DFT results

- a-SiO2 with an OH site density of 4.1 sites/nm², reaction O-H* + Mo(C6H6)2 → O-Mo(C6H6)(C6H6·H)* at a full inhibitor layer of bis(dimethylamino)dimethylsilane (bound by SiMe2(NMe2)2 + H* → SiC4H12N* + C2H7N; 2.1 per nm²), 1.45 nm² cell: optB88-vdW//r²SCAN+rVV10 (remark: not checked against measurements; a structure isn't fully relaxed; one patch of a glass that a learned potential made; the slab has a lower form) transition-state energy relative to the separated reactants 1.38 eV, shift of the transition-state energy by the inhibitor, inhibited less uninhibited surface, each at its best site 1.80 eV, E(adsorbed products) − E(separated reactants) 0.67 eV
- bare Cu(111) slab, reaction Hf(NMe2)4 → Hf(NMe2)3* + NMe2* (Hf(NMe2)4 = tetrakis(dimethylamido)hafnium) at a full inhibitor layer of (dimethylamino)dimethyl(octyl)silane (bound by SiMe2(nOct)(NMe2) → SiC12H28N* + ½ H2; 1.3 per nm²), 1.48 nm² cell: optB88-vdW//r²SCAN+rVV10 (remark: not checked against measurements; an unconfirmed saddle; the inhibitors move aside, over an unknown barrier) transition-state energy relative to the separated reactants 0.39 eV, reaction barrier from the adsorbed state 1.39 eV
- amorphous Al2O3 with 7.2 OH per nm², reaction [C6H5N]H* + Mo(NMe2)4 → [C6H5N]Mo(NMe2)3* + HNMe2 (Mo(NMe2)4 = tetrakis(dimethylamido)molybdenum) at a full inhibitor layer of aniline (bound by aniline + OH* → C6H6N* + H2O; 4.5 per nm²), 1.11 nm² cell: optB88-vdW//r²SCAN+rVV10 (remark: not checked against measurements; from a constrained structure, not a true saddle; one patch of a glass that a learned potential made; the slab has a lower form) transition-state energy relative to the separated reactants 5.25 eV, reaction barrier from the adsorbed state 6.12 eV
- a-HfO2 with an OH site density of 6.7 sites/nm², reaction [C6H6N]* + Ru(tmm)(CO)3 → [C6H6N]Ru(tmm)(CO)2* + CO (Ru(tmm)(CO)3 = tricarbonyl(trimethylenemethane)ruthenium) at a full inhibitor layer of aniline (bound by aniline + OH* → C6H6N* + H2O; 4.2 per nm²), less one molecule per cell,, 1.19 nm² cell: ωB97M-V//r²SCAN+rVV10 (remark: not checked against measurements; from a constrained structure, not a true saddle; one patch of a glass that a learned potential made) transition-state energy relative to the separated reactants 1.70 eV, reaction barrier from the adsorbed state 2.39 eV